DFT results

- 3C-carborundum (F-43m, No. 216), Ti-for-C substitution, μi = μi(pure element) for every species: r²SCAN with HSE06 band edges (remark: not checked against measurements) midgap formation energy 5.85 eV, favored charge state for the Fermi level at the gap center 2 e
- alpha-tellurium(IV) oxide (P41212, No. 92), interstitial Zn atom, μi = μi(pure element) for every species: r²SCAN with HSE06 band edges (remark: a lower state may be missing; not checked against measurements) midgap formation energy -0.08 eV, favored charge state for the Fermi level at the gap center 2 e
- alpha-aluminum(III) oxide (R-3c, No. 167), Ta-for-Al substitution, μi = μi(pure element) for every species: HSE06 hybrid DFT (remark: a hybrid suits this metal reservoir poorly; not checked against measurements) midgap formation energy 3.60 eV, favored charge state for the Fermi level at the gap center 2 e, E_f(q = +2, EF = E_VBM) -4.51 eV, E_f(q = +1, EF = E_VBM) -0.09 eV, E_f(q = 0, EF = E_VBM) 5.40 eV, E_f(q = -1, EF = E_VBM) 12.15 eV
- monoclinic zirconium(IV) oxide (P21/c, No. 14), interstitial As atom, μi = μi(pure element) for every species: r²SCAN with HSE06 band edges (remark: a lower state may be missing; not checked against measurements) midgap formation energy 3.73 eV, favored charge state for the Fermi level at the gap center 3 e
- zinc-blende Ge0.5Si0.5, Y-for-Si substitution, μi = μi(pure element) for every species: rev-vdW-DF2 with HSE06 band edges (remark: not converged with the cell's size; not checked against measurements) midgap formation energy 1.35 eV, favored charge state for the Fermi level at the gap center -1 e
- anatase titanium(IV) oxide, Ga-for-Ti substitution, μi = μi(pure element) for every species: rev-vdW-DF2 with HSE06 band edges (remark: not checked against measurements) midgap formation energy 5.13 eV, favored charge state for the Fermi level at the gap center -1 e
- monoclinic As2Se3 (P21/c), O on Se's site, on the 4e site with 2 As neighbours at a mean 2.41 Å, with the pure elements as reservoirs: rev-vdW-DF2 with HSE06 band edges (remark: a lower state may be missing; not checked against measurements) midgap formation energy -1.50 eV, favored charge state for the Fermi level at the gap center 0.00 e
- diamond-cubic germanium, interstitial Pd atom, μi = μi(pure element) for every species: HSE06 hybrid DFT (remark: an unsure finite-size correction; a lower state may be missing; a hybrid suits this metal reservoir poorly; not checked against measurements) midgap formation energy 0.82 eV, favored charge state for the Fermi level at the gap center 0.00 e, E_f(q = 0, EF = E_VBM) 0.82 eV
- GeSi3 (P-4m2), Y on Si's site, an ordered alloy, on the 2g site with 2 Si + 2 Ge neighbours at a mean 2.38 Å, with the pure elements as reservoirs: r²SCAN with HSE06 band edges (remark: not converged with the cell's size; not checked against measurements) midgap formation energy 2.12 eV, favored charge state for the Fermi level at the gap center -1 e
- argutite (germanium(IV) oxide), Ta-for-Ge substitution, μi = μi(pure element) for every species: rev-vdW-DF2 with HSE06 band edges (remark: not checked against measurements) midgap formation energy -3.71 eV, favored charge state for the Fermi level at the gap center 1 e
- monoclinic gallium sesquioxide, Er-for-Ga substitution, 4i lattice site bonded to 6 O, mean bond length 2.00 Å, formation energies referenced to the elements in their standard phases: HSE06 hybrid DFT (remark: the guest's 4f shell is frozen; not checked against measurements) midgap formation energy -3.35 eV, favored charge state for the Fermi level at the gap center 0.00 e, E_f(q = 0, EF = E_VBM) -3.35 eV
- wurtzite CdS (P63mc), Y on Cd's site, with the pure elements as reservoirs: r²SCAN+rVV10 with HSE06 band edges (remark: not checked against measurements) midgap formation energy -3.43 eV, favored charge state for the Fermi level at the gap center 1 e